{"formula": "ZrRhPdAu", "sg": "Pmmm", "xc": "HSE06", "elastic Debye temperature [K]": 351.1}
{"formula": "Ba2La2O2S3", "sg": "C2/m", "xc": "MACE-MPA-0 (machine-learned potential)", "shear modulus (Hill average) [GPa]": 16.48, "Young's modulus (Hill average) [GPa]": 42.24, "Poisson's ratio (Hill average)": 0.282, "longitudinal speed of sound in a polycrystal [km/s]": 3.359, "transverse speed of sound in a polycrystal [km/s]": 1.851, "elastic Debye temperature [K]": 207.0}